Calculated properties

formula & space group & theory & average volume per atom [Å³/atom] \\
\hline
Au$_2$GeSb & R$\bar{3}$m, No. 166 & r2SCAN & 21.1 \\
Nb$_2$Zr$_3$N$_5$ & C2/m, No. 12 & r²SCAN+SOC & 11.6 \\
SrPb$_3$O$_4$ & Cmmm, No. 65 & MACE-MPA-0 (machine-learned potential) & 18.2 \\
RuCuZn2 & Fm-3m & r2SCAN & 12.9 \\
NbTa$_2$ & I4/mmm, No. 139 & r2SCAN & 18.0 \\
GaCrVTa$_5$ & Pmm2, No. 25 & MACE-MPA-0 (machine-learned potential) & 16.4 \\
Ca2MnO3 & Immm & PBEsol & 12.5 \\
ordered Ge$_{0.8}$Si$_{0.2}$ & I4$_1$/amd, No. 141 & HSE06 & 22.3 \\
ordered Sn$_{0.75}$Ge$_{0.25}$Se & Cmc2$_1$, No. 36 & rev-vdW-DF2 & 26.4 \\
Ag$_4$Pd$_2$Ni$_2$Mg & Immm, No. 71 & BEEF-vdW & 16.1 \\
Hf2CN & P4/nmm & PBEsol & 11.8 \\
Sr4O3 & P-43m & N12 & 25.9 \\